GGA-PBEsol gives CsRb2Cl3 (No. 164) a formation energy from the elements of -1.95 eV/atom.
GGA-PBEsol predicts that HfTaCN (P3m1) has a formation energy from the elements of -1.17 eV/atom.
DFT-LDA predicts that Ba3SrN2Br2 (No. 6) (remark: doubtful: it includes the strain energy of another functional's geometry) has a formation energy from the elements of -1.52 eV/atom.
GGA-PBE predicts that ScInYN3 (No. 156) has a formation energy from the elements of -1.12 eV/atom.
PET-MAD-S 1.6 (machine-learned potential) predicts that Ta3HfC4 (No. 221) has a formation energy from the elements of -0.83 eV/atom.
r²SCAN gives HfMoC (No. 156) a formation energy from the elements of -0.51 eV/atom.
r2SCAN+rVV10 predicts that half-Heusler LiZnAs (F-43m) has a formation energy from the elements of -0.61 eV/atom.
GGA-PBE gives LaPd2 (No. 191) a formation energy from the elements of -0.72 eV/atom.
GGA-PBE gives Mg2Ni3P (No. 166) a formation energy from the elements of -0.49 eV/atom.
GGA-PBEsol predicts that YPt2 (No. 227) has a formation energy from the elements of -1.10 eV/atom.
GGA-PBEsol gives GaAl2P3 (No. 119) a formation energy from the elements of -0.51 eV/atom.
DFT-LDA gives PtS (P42/mmc) a formation energy from the elements of -0.53 eV/atom. Experimentally, it has a formation enthalpy of -81.6 kJ/mol (cooperite).
PET-OMat-S (machine-learned potential) predicts that Si3NbN4 (No. 221) has a formation energy from the elements of 0.17 eV/atom.
GGA-PBEsol predicts that Zr2HfC3 (No. 139) has a formation energy from the elements of -0.96 eV/atom.
GGA-PBE gives WTaNb2C4 (P4/mmm) (remark: doubtful: it includes the strain energy of another functional's geometry) a formation energy from the elements of -0.40 eV/atom.
DFT-LDA predicts that Nb4CN2 (No. 139) has a formation energy from the elements of -1.25 eV/atom.
GGA-PBEsol gives B3N2P (No. 119) a formation energy from the elements of -0.62 eV/atom.
GGA-PBE gives W2NbC3 (No. 187) a formation energy from the elements of -0.20 eV/atom.
PET-OMAD-S (machine-learned potential) predicts that HfMoN2 (No. 187) has a formation energy from the elements of -1.08 eV/atom.
GGA-PBEsol gives CuAl (No. 187) a formation energy from the elements of -0.13 eV/atom. As measured, CuAl (C2/m) has a formation enthalpy of -9.8 kcal/mol (298 K).
GGA-PBEsol gives MgCdSe2 (No. 156) a formation energy from the elements of -0.88 eV/atom.
vdW-DF-C09 gives Al2NP (R3m) a formation energy from the elements of -0.80 eV/atom.
WC predicts that Cd2ZnS2Se (No. 119) (remark: doubtful: it includes the strain energy of another functional's geometry) has a formation energy from the elements of -0.63 eV/atom.
r²SCAN gives AlB2-type TiB2 (No. 191) (remark: doubtful: it includes the strain energy of another functional's geometry) a formation energy from the elements of -1.11 eV/atom. Measurements on it find a formation enthalpy of -77.4 kcal/mol (298 K, oxygen bomb calorimetry).
r²SCAN gives Ti3HfCN3 (P4mm) a formation energy from the elements of -1.72 eV/atom.
GGA-PBEsol gives Ti2MoCN2 (No. 107) a formation energy from the elements of -1.12 eV/atom.
r2SCAN+D3(BJ) predicts that Mg3ZnTe4 (P-43m) (remark: doubtful: it includes the strain energy of another functional's geometry) has a formation energy from the elements of -0.89 eV/atom.
PBEsol+SOC predicts that rock-salt HfN (No. 225) has a formation energy from the elements of -1.96 eV/atom. In the lab, it shows a formation enthalpy of -88.2 kcal/mol (B1, 298 K).
GGA-PBEsol gives HgZnS2 (No. 156) a formation energy from the elements of -0.46 eV/atom.
PBE+D3 predicts that GaAlBP3 (P3m1) has a formation energy from the elements of -0.30 eV/atom.
SevenNet-l3i5 (machine-learned potential) predicts that wurtzite BP (P63mc) has a formation energy from the elements of -0.42 eV/atom. Experimentally, BP (cubic, F-43m) has a formation enthalpy of -29 kcal/mol (295 K, from violet phosphorus).
GGA-PBEsol gives LiBePS4 (I-4) a formation energy from the elements of -0.75 eV/atom.